formula; system; theory; remark; result
Si0.5Ge0.5(100) with OH on each dimer's Si and H on its Ge, on alternate sides of the row; "reaction O-H* + Hf(NMe2)4 → O-Hf(NMe2)3* + HNMe2 (Hf(NMe2)4 = tetrakis(dimethylamido)hafnium) at a full inhibitor layer of (dimethylamino)trimethylsilane (bound by SiMe3(NMe2) + H* → SiC3H9* + C2H7N; 3.3 per nm²), less one molecule per cell,, slab cell with a surface area of 1.22 nm²"; optB88-vdW//r2SCAN+rVV10; "not checked against measurements; one random arrangement of the alloy"; "ΔE, separated reactants → adsorbed products -1.32 eV; net reaction energy with reactants and products at infinite separation -1.45 eV"
amorphous Al2O3 surface bearing 7.2 OH groups per nm²; "reaction MoF6 → MoF5* + F* at a full inhibitor layer of butylphosphonic acid (bound by BuPO3H2 + OH* → PC4H10O3* + H2O; 5.4 per nm²), less one molecule per cell,, surface cell area 1.11 nm², p = 10 Pa"; transition-state theory on HSE06-D3(BJ)//r2SCAN+rVV10; "not checked against measurements; a higher saddle may lie on the way; an unconfirmed saddle; one patch of a glass that a learned potential made; the reference layer relaxed to a lower form; the slab has a lower form; with estimated vibrations"; lg(k/s⁻¹) for the reaction starting from the adsorbed state, 400 °C 0.8
TiN(111) whose next N layer is entirely O, with one O in three carrying H, and with the surface product of O-H* + MoOF4 → O-MoOF3* + HF; reaction MoOF3* + H2 → MoHOF2* + HF, slab cell with a surface area of 0.93 nm²; rev-vdW-DF2//r2SCAN+rVV10; "not checked against measurements; the reference surface relaxed to a lower form"; "ETS relative to the separated reactants 1.18 eV; ΔE, separated reactants → adsorbed products 0.90 eV; net reaction energy with reactants and products at infinite separation 1.12 eV; desorption energy of the gaseous by-product 0.21 eV"
bare Cu(111); bis(N,N'-diisopropylacetamidinato)cobalt adsorbed, 1.48 nm² cell; optB88-vdW//r2SCAN+rVV10; "not checked against measurements; a lower, reacted state exists; the adsorbed molecule has a nearly broken bond"; molecular adsorption energy, E(surface + molecule) − E(surface) − E(molecule) -1.91 eV
clean (110) facet of W; "reaction Hf(NMe2)4 → C8H23HfN4* + H* (by C-H scission; Hf(NMe2)4 = tetrakis(dimethylamido)hafnium) at a full inhibitor layer of phenol (bound by phenol → C6H5O* + ½ H2; 2.7 per nm²), less one molecule per cell,, surface cell area 1.48 nm², p = 10 Pa"; transition-state theory on rev-vdW-DF2//r2SCAN+rVV10; "not checked against measurements; an unconfirmed saddle; assumes that the H is carried off; its electronic state is in doubt; with estimated vibrations"; "lg(r_net / s⁻¹) per site, competing pathways excluded, T = 150 °C -2.7; lg(r_net / s⁻¹) per site, competing pathways excluded, T = 250 °C -3.5; lg(r_net / s⁻¹) per site, competing pathways excluded, T = 350 °C -4.0"
SiOCH model surface of methylated a-SiO2 (2.8 Si-CH3/nm², 1.4 OH/nm²); "reaction O-[C3H9Si]* + Cu(hfac)2 → O-Cu(hfac)* + [C3H9Si]hfac (Cu(hfac)2 = bis(hexafluoroacetylacetonato)copper) at a full inhibitor layer of (dimethylamino)trimethylsilane (bound by SiMe3(NMe2) + H* → SiC3H9* + C2H7N; 0.7 per nm²), slab cell with a surface area of 1.45 nm²"; ωB97M-V//r2SCAN+rVV10; "not checked against measurements; an unconfirmed saddle; crowded by its periodic images; one patch of a glass that a learned potential made; the slab may have a lower form"; ΔE‡ (from the adsorbed state) 1.93 eV
wurtzite CoO(0001) with 5.7 bridging OH per nm² (a model of native cobalt oxide); "reaction O-H* + Ru(EtCp)2 → O-Ru(EtCp)* + EtCpH (Ru(EtCp)2 = bis(ethylcyclopentadienyl)ruthenium) at a full inhibitor layer of butylphosphonic acid (bound by BuPO3H2 → PC4H10O3* + H*; 2.8 per nm²), slab cell with a surface area of 1.40 nm²"; r2SCAN+rVV10; an unconfirmed saddle; "net Bader charge of the reacting H atom at the TS 0.50 e; net Bader charge of the reacting Ru atom at the TS 0.79 e; net Bader charge of the reacting C atom at the TS -0.23 e"
amorphous HfO2 surface bearing 6.7 OH groups per nm²; "reaction [C3H7O]* + HfCl4 → Cl* + [C3H7O]HfCl3 at a full inhibitor layer of isopropanol (bound by iPrOH + OH* → C3H7O* + H2O; 5.0 per nm²), slab cell with a surface area of 1.19 nm²"; optB88-vdW//r2SCAN+rVV10; "not checked against measurements; one patch of a glass that a learned potential made; other bonds change too"; "ΔE, separated reactants → adsorbed products -0.76 eV; net reaction energy with reactants and products at infinite separation 0.23 eV"
clean (0001) facet of Ru; "reaction Ru(tmm)(CO)3 → C7H5O3Ru* + H* (by C-H scission; Ru(tmm)(CO)3 = tricarbonyl(trimethylenemethane)ruthenium) at a full inhibitor layer of 1-octanethiol (bound by OctSH → C8H17S* + ½ H2; 5.7 per nm²), less one molecule per cell,, slab cell with a surface area of 1.57 nm²"; optB88-vdW//r2SCAN+rVV10; "not checked against measurements; the inhibitors move aside, over an unknown barrier; the reference layer relaxed to a lower form"; ΔE, separated reactants → adsorbed products 0.45 eV
amorphous Si3N4 with surface densities of 4.3 NH2 and 4.3 NH per nm²; reaction N-H* + Ru(acac)2(CO)2 → N-Ru(acac)(CO)2* + Hacac (Ru(acac)2(CO)2 = bis(acetylacetonato)dicarbonylruthenium), surface cell area 2.33 nm², p = 10 Pa; transition-state theory on ωB97M-V//r2SCAN+rVV10; "not checked against measurements; its edge-sharing tetrahedra may be unusually reactive; one patch of a glass that a learned potential made; the slab has a lower form"; "Ea for desorption of the gaseous product (Arrhenius, 250 °C) 1.15 eV; log10 of the desorption rate constant of the gaseous product in s⁻¹ at 250 °C 8.7"
(2×1)-O/Mo(110) with 1/2 ML of O at 3-fold sites; "reaction MoO2Cl2 → MoO2Cl* + Cl* at a full inhibitor layer of (dimethylamino)trimethylsilane (bound by SiMe3(NMe2) → SiC3H9* + C2H6N*; 1.1 per nm²), surface cell area 1.82 nm², p = 10 Pa"; transition-state theory on r2SCAN+rVV10; "not checked against measurements; from a constrained structure, not a true saddle; the inhibitors move aside, over an unknown barrier; with estimated vibrations"; "Arrhenius activation energy of the surface reaction starting from the adsorbed state at 400 °C 0.11 eV; log10 of the attempt frequency for reaction from the adsorbed state in s⁻¹ at 400 °C 13.2; lg(k/s⁻¹) for the reaction starting from the adsorbed state, 400 °C 12.4; log10(k_rev/s⁻¹) at 400 °C 12.6; log10 of the one-way (forward) rate per site in s⁻¹ at 400 °C, with no reverse reaction 4.2"
amorphous-like RuO2 layer on Ru(0001) with 3.8 surface OH per nm² (modelling Ru's native oxide); reaction HfCp(OMe)3 → Hf(OMe)3* + C5H5* (HfCp(OMe)3 = (cyclopentadienyl)trimethoxohafnium), surface cell area 1.57 nm², p = 10 Pa; transition-state theory on rev-vdW-DF2//r2SCAN+rVV10; "this method missed its lab check on sticking probabilities; a lower path may exist; includes a change of the surface's moments; includes a rearrangement of the surface; its electronic state is in doubt; one patch of a glass that a learned potential made; the product can fall back, so it assumes a further step that takes 1 s; with estimated vibrations"; "lg(r_net / s⁻¹) per site, competing pathways excluded, T = 150 °C -5.5; lg(r_net / s⁻¹) per site, competing pathways excluded, T = 250 °C -3.1; lg(r_net / s⁻¹) per site, competing pathways excluded, T = 350 °C -4.2; lg(r_net / s⁻¹) per site, competing pathways excluded, T = 450 °C -6.2"
OH-terminated hexagonal La2O3(0001) at a coverage of 10.0 OH nm⁻²; reaction O-H* + MoO2Cl2 → O-MoOCl2(OH)*, slab cell with a surface area of 1.20 nm²; optB88-vdW//r2SCAN+rVV10; "r2SCAN+rVV10 missed its lab check on barriers; a higher saddle may lie on the way; other bonds change too; the saddle may be that of another motion; the slab has a lower form; the surface has many forms, and lower ones may exist"; ETS relative to the separated reactants -2.05 eV
bare Co(0001); "reaction C6H17N2Si* → CH2* + C5H15N2Si* at a full inhibitor layer of bis(dimethylamino)dimethylsilane (bound by SiMe2(NMe2)2 → SiC6H17N2* + ½ H2; 0.7 per nm²), 1.47 nm² cell"; transition-state theory on optB88-vdW//r2SCAN+rVV10; "r2SCAN+rVV10 missed its lab check on layers' densities and losses; faster ways of decomposing weren't searched; the product can fall back, so it assumes a further step that takes 1 s; the products may lie far above their lowest places; with estimated vibrations"; "lg(r_net / s⁻¹) per site, competing pathways excluded, T = 150 °C 0.4; lg(r_net / s⁻¹) per site, competing pathways excluded, T = 250 °C 0.2; lg(r_net / s⁻¹) per site, competing pathways excluded, T = 350 °C 0.1; lg(r_net / s⁻¹) per site, competing pathways excluded, T = 450 °C 0.0"
amorphous WO3 with an OH density of 4.1 nm⁻², as a model of native W oxide; "tricarbonyl(trimethylenemethane)ruthenium adsorbed on a full inhibitor layer of 3-hexyne (bound by hexyne + H* → C6H11*; 2.7 per nm²), less one molecule per cell,, slab cell with a surface area of 1.46 nm²"; transition-state theory on HSE06-D3(BJ)//r2SCAN+rVV10; "not checked against measurements; one patch of a glass that a learned potential made; with estimated vibrations"; "Arrhenius activation energy of molecular desorption at 250 °C 0.63 eV; log10 of the molecular desorption rate constant in s⁻¹ at 150 °C 10.0; log10 of the molecular desorption rate constant in s⁻¹ at 250 °C 11.5; log10 of the molecular desorption rate constant in s⁻¹ at 350 °C 12.4"